[r2SCAN+rVV10] (10-17) Tb2OI2 surface (R-3m, #166): E_vac − EF = 2.72 eV